{"formula": "CdMgSb₄Si₂", "sg": "I4̄, No. 82", "xc": "mBEEF", "remark": "doubtful", "mean electron effective mass [electron masses]": 0.09}
{"formula": "Cu2ZnSnS2TeSe", "sg": "Cm", "xc": "r2SCAN", "remark": "doubtful: the gap is so narrow that the bands may be crossed or inverted", "calculated band gap [eV]": 0.07}
{"formula": "Cu₃Rh₂", "sg": "I4/mmm, No. 139", "case": "at 8 GPa", "xc": "r²SCAN+D3(BJ)-ATM", "remark": "doubtful", "net magnetic moment [μB per atom]": 0.32}
{"formula": "Cl₂F₆IRb₃", "sg": "C2/m, No. 12", "xc": "PBEsol", "mean distance from Cl to its 2 nearest neighbours [Å]": 1.872, "mean distance from I to its 2 nearest neighbours [Å]": 2.101}
{"formula": "MnPt₄Ta₂V", "sg": "Cmmm, No. 65", "xc": "PBEsol", "formation energy [eV per atom]": -0.60}
{"formula": "AuPdTi", "sg": "I4mm, No. 107", "xc": "MACE-MPA-0 (machine-learned potential)", "remark": "without LO-TO splitting", "highest zone-center phonon frequency [cm⁻¹]": 204}
{"formula": "Cd2Zn4S3Se3", "sg": "P3m1", "case": "+0.5% biaxial strain in the (10-10) plane", "xc": "PBEsol", "lowest optical phonon at the zone centre (negative if imaginary) [cm⁻¹]": 27.42}
{"formula": "GeKSb", "sg": "R3m, No. 160", "xc": "SG4", "bulk modulus [GPa]": 29}
{"formula": "LiScSe₄Zn₂", "sg": "I4̄2m, No. 121", "case": "at 1 GPa", "xc": "HSE06", "remark": "without LO-TO splitting", "highest zone-center phonon frequency [cm⁻¹]": 360}
{"formula": "alpha-B", "sg": "R-3m", "case": "-0.75% uniaxial strain along [11-20]", "xc": "r2SCAN", "energy relative to the unstrained cell [meV/atom]": 0.596, "uniaxial stress, positive in tension [GPa]": -3.378}
{"formula": "AgAsS₄Sn", "sg": "Imma, No. 74", "xc": "PBEsol", "remark": "doubtful: the gap is so narrow that the bands may be inverted", "hole mass (harmonic mean over directions) [m_e]": 0.949}
{"formula": "AlCrMn", "sg": "I4mm, No. 107", "xc": "LDA", "density of states within about 0.2 eV of the Fermi level [states/eV per atom]": 0.486, "mean Fermi velocity [10⁵ m/s]": 3.388}
{"formula": "MnTe", "sg": "Cmc2₁, No. 36", "case": "-1.2% biaxial strain in the (100) plane", "xc": "SevenNet-0+D3(BJ) (machine-learned potential)", "remark": "doubtful", "energy relative to the unstrained cell [meV/atom]": 1.296, "mean in-plane stress, positive in tension [GPa]": -0.535}
{"formula": "α-Bi₂Se₃", "xc": "rVV10", "lowest optical phonon at the zone centre (negative if imaginary) [cm⁻¹]": 39.59}
{"formula": "AsHInRb", "sg": "P3m1, No. 156", "xc": "PBEsol", "remark": "doubtful", "static dielectric constant": 12.6}
{"formula": "As₂CdMgRb₂", "sg": "P4̄m2, No. 115", "xc": "PBEsol+D3(BJ)", "formation energy [eV per atom]": -0.65}
{"formula": "Be₂HgSSe₂", "sg": "Cmc2₁, No. 36", "xc": "vdW-DF3-opt2", "remark": "without LO-TO splitting", "highest zone-center phonon frequency [cm⁻¹]": 532}
{"formula": "InPdPtY", "sg": "F4̄3m, No. 216", "xc": "r2SCAN", "volume [Å³ per atom]": 19.2}
{"formula": "Au₅W", "sg": "Cmmm, No. 65", "xc": "PBEsol", "lowest optical phonon at the zone centre (negative if imaginary) [cm⁻¹]": 59.75}
{"formula": "Ta3W2Mo", "sg": "Cmmm", "xc": "HISS", "calculated band gap [eV]": 0.00}
{"formula": "TaRhNiCu", "sg": "I-4m2", "xc": "HSE06", "formation energy [eV per atom]": -0.40}
{"formula": "Ag₂S₄SnZn", "sg": "I4̄, No. 82", "xc": "HSE06", "lowest optical phonon at the zone centre (negative if imaginary) [cm⁻¹]": 38.86}
{"formula": "In3Ga2As4Sb", "sg": "R3m", "case": "+1% biaxial strain in the (0001) plane", "xc": "r2SCAN", "remark": "without LO-TO splitting", "highest zone-center phonon frequency [cm⁻¹]": 248}
{"formula": "Ge₂O₆Sn", "sg": "P3̄1m, No. 162", "xc": "LDA", "remark": "without LO-TO splitting", "highest zone-center phonon frequency [cm⁻¹]": 729}